DFT results

crystal	system	method	remark	result
bare Cu(111)	reaction C8H18O3P* + H2 → OctPO3H2 + H* at a full inhibitor layer of octylphosphonic acid (bound by OctPO3H2 → PC8H18O3* + ½ H2; 5.4 per nm²), 1.48 nm² cell	rev-vdW-DF2//r²SCAN+rVV10	r2SCAN+rVV10 missed its lab check on layers' densities and losses; other bonds change too	energy of the separated products relative to the separated reactants 1.17 eV; reaction energy for desorption of the gaseous product 0.79 eV
bare amorphous HfO2	MoO2Cl2 adsorbed on a full inhibitor layer of aniline (bound by aniline → C6H6N* + H*; 1.7 per nm²), less one molecule per cell,, 1.19 nm² cell	optB88-vdW//r²SCAN+rVV10	not checked against measurements; one patch of a glass that a learned potential made; the reference layer relaxed to a lower form	energy of molecular adsorption, with negative values meaning bound -1.92 eV